Computed values

- GaRu6Sn4Zn [P6/mmm, no. 191]: MACE-MPA-0 (machine-learned potential) shear modulus (Hill average) 27.93 GPa, Young's modulus (Hill average) 78.29 GPa, elastic constant C11 161.7 GPa, elastic constant C12 142.5 GPa, elastic constant C13 86.46 GPa, elastic constant C33 241.2 GPa
- Mo2NZr [Cmmm, no. 65]: r2SCAN meta-GGA volume 14.7 Å³ per atom
- AlCuRu2 [Fm-3m, no. 225]: r2SCAN meta-GGA density 9.368 g/cm³, mean distance to the nearest neighbour 2.564 Å, lattice constant a 5.920 Å, mean distance from the Ru site to its 12 nearest neighbours 2.696 Å
- Ag3Au4CuSc4 [I4mm, no. 107]: DFT (PBEsol) density of states within about 0.4 eV of the Fermi level 0.369 states/eV per atom, shear modulus (Hill average) 45.71 GPa, Young's modulus (Hill average) 122.0 GPa, highest zone-centre vibration of the computed cell 246.1 cm⁻¹, energy of mixing from ScAuAg and ScAuCu in the P4/mmm structure 7.949 meV/atom, Poisson's ratio (Hill average) 0.335